We ran r2SCAN+U on K₃Mo₄O₁₂ (C2/m, no. 12) and found that its modulus of rigidity is 16 GPa and its elastic modulus is 41 GPa.
When VRu₃ (P3̄m1, no. 164) is calculated with r2SCAN meta-GGA, the V/N is 13.6 Å³/atom.
When GdBeAlO₄ (Pnma, no. 62) is calculated with HSE06 hybrid DFT, the theoretical minimum direct energy gap is 6.23 eV.
When the PbMgAl₂Mo₃O₁₁ (112̄0) surface (P6₃mc, no. 186) is calculated with r2SCAN meta-GGA, the VBM depth below vacuum is 5.24 eV.
When TlAgZn₇Be₇S₁₆ (Cm, no. 8) is calculated with r2SCANh, the theoretical E_gap with SO coupling is 1.77 eV and the energy above the convex hull of competing phases is 76 meV atom⁻¹.
We ran r2SCAN meta-GGA on TiPt₅Si (P4/mmm, no. 123) and found that its formation energy from the elements is -0.90 eV/atom.
When ScTe2 (Immm) is calculated with r2SCAN+rVV10, the modulus of rigidity is 29 GPa and the elastic modulus is 74 GPa.
When Hf₃AgC₂ (P6₃/mmc, no. 194) is calculated with r2SCAN meta-GGA, the formation energy from the elements is -0.73 eV/atom.
When LaAgAlTaO₆ (F4̄3m, no. 216) is calculated with r2SCAN meta-GGA, the V/N is 11.6 Å³/atom.
When KTlBa5Nb8O26 (C2/m) is calculated with r2SCAN meta-GGA, the magnetic moment per atom is 0.00 μB/atom.
We ran HSE06 hybrid DFT on MgCdO₂ (I4̄2d, no. 122) and found that its V/N is 13.8 Å³/atom.
When NaCuCdGeS4 (I-4) is calculated with HSE06+D3, the V/N is 21.2 Å³/atom.
When Ru3BeO (P3m1) (no spin) is calculated with r2SCAN meta-GGA, the V/N is 10.9 Å³/atom.
When Pd₂CuAl (Fm3̄m, no. 225) is calculated with r2SCAN meta-GGA, the V/N is 13.6 Å³/atom.
When GdScO3 (Pnma) is measured, the density is 6.638 g/cm³ (perovskite, from unit-cell volume). When GdScO3 (Pnma) is calculated with r2SCAN meta-GGA, the mass density is 6.65 g/cm^3, the energy above the convex hull of competing phases is -6 meV atom⁻¹ and the E_coh per atom is 7.10 eV/atom.
When Cu₃TaTe₄ (P3m1, no. 156) is calculated with r2SCAN+rVV10, the theoretical energy band gap is 0.00 eV.
When Sc₂ZrB₅ (Cmcm, no. 63) is calculated with r2SCAN meta-GGA, the mass density is 4.47 g/cm^3, the energy above the convex hull of competing phases is 63 meV atom⁻¹, the E_coh per atom is 6.44 eV/atom and the Fermi-level density of states is 0.38 per eV per atom.
We ran r2SCAN meta-GGA on the (101) surface of HfCu6Ga6 (Immm) (remark: on the HfCu2Ga2 side of (101), nearest to Cu and Hf) and found that its kinetic barrier to dissociation of surface-bound NH₃ with the r2SCAN meta-GGA is 0.93 eV, its energy of the NH₃ dissociation transition state with the r2SCAN functional is -0.4 eV and its NH₃ dissociated-state energy with the fragments next to each other (r2SCAN meta-GGA) is -1.37 eV.
When Cs₆ZnAs₂Se (R3̄m, no. 166) is calculated with r2SCAN+rVV10, the magnetic moment per atom is 0.00 μB/atom.
When CdSiP₂ (Pna2₁, no. 33) (carriers: holes) is calculated with HSE06 with spin-orbit coupling where it matters, at 300 K, the m*_DOS,h (HSE06) is 0.65 m_e.
When ScCrO₄Cl (P1̄, no. 2) is calculated with r2SCAN meta-GGA, the V/N is 14.3 Å³/atom.
When CsTa₅W₄Si₁₈N₃₆ (P6̄, no. 174) is calculated with DFT (PBEsol), the bulk modulus B_0 is 72 GPa.
We ran r2SCAN meta-GGA on HfTi₂C₂As (P6₃/mmc, no. 194) and found that its modulus of rigidity is 133 GPa and its elastic modulus is 326 GPa.
When BeAl₂SiO₆ (P1̄, no. 2) is calculated with r2SCAN+rVV10, the formation energy from the elements is -3.04 eV/atom.
When GaGeSe (R3̄m, no. 166) is calculated with vdW-DF-cx, the formation energy from the elements is -0.35 eV/atom.
We ran r2SCAN meta-GGA on Pr2IrAg (P21/m) and found that its formation energy from the elements is -0.54 eV/atom.
When RuNbO₄ (I4₁md, no. 109) is calculated with a learned potential, on a structure that the potential relaxed and DFT didn't, the volume after relaxation with a machine-learning interatomic potential instead of DFT is 11.02 Å³/atom, the E_f (MLIP energy and geometry, not DFT-relaxed) is -2.053 eV/atom and the MLIP energy above competing phases (MLIP-relaxed structure, no DFT relaxation) is 19 meV atom⁻¹.
We ran r2SCAN+rVV10 on BaSr3(O2)4 (Cmmm) and found that its formation energy from the elements is -2.15 eV/atom.
We ran r2SCAN meta-GGA on the Ac₃Cu₄Ge₄ (114) surface (Immm, no. 71) and found that its work function is 3.38 eV.
We ran r2SCAN+rVV10 on BiAsO₃ (P1̄, no. 2) and found that its formation energy from the elements is -1.29 eV/atom.
When Rh₂W₃O₁₂ (Cmm2, no. 35) is calculated with r2SCAN meta-GGA, the magnetic moment per atom is 0.00 μB/atom.
When ZnHfO₃ (R3̄, no. 148) is calculated with HSE06+D3, the formation energy from the elements is -2.71 eV/atom.